First-principles data

With PBEsol, we obtain for the (10-10) surface plane of Zr2NbC3 (P63/mmc) an E_surf of 2.43 J m-2. With r2SCAN+rVV10, we obtain for the (10-11) surface plane of tin(II) telluride (P63mc) an E_surf of 0.39 J m-2. Calculations on the (10-11) surface plane of hafnium nitride (P63/mmc) with PBEsol yield an E_surf of 2.23 J m-2. Calculations on the (0 0 1) surface plane of Cs3Sc(BO3)2 (P21) with r2SCAN yield an E_surf of 0.19 J m-2. With r2SCAN, we obtain for the (0001) surface of D019 Fe3Sn (P63/mmc) an E_surf of 1.50 J m-2. With r2SCAN+U, we obtain for the (1 1 0) surface plane of chromium niobate (C2/m) an E_surf of 0.98 J m-2. Calculations on the (11-20) surface plane of InAl2Sb3 (P3m1) with r2SCAN+rVV10 yield an E_surf of 0.66 J m-2. With r2SCAN+rVV10, we obtain for the (1 2 0) surface plane of Cs3BiTe3 (Pnma) an E_surf of 0.26 J m-2. With r2SCAN+rVV10, we obtain for the (1 1 0) surface plane of Ca5Sb2Te2 (Cmce) (remark: perhaps lowered by a distortion) an E_surf of 0.73 J m-2. With r2SCAN+rVV10, we obtain for the (0 1 0) surface plane of Cs2RbInBiAs (Ima2) an E_surf of 0.17 J m-2. Calculations on the (0001) surface of C40 TiSi2 (P6222) with r2SCAN yield an E_surf of 1.88 J m-2. Calculations on the (0 0 1) surface plane of NaTa3N5 (Cmcm) with r2SCAN yield an E_surf of 1.30 J m-2.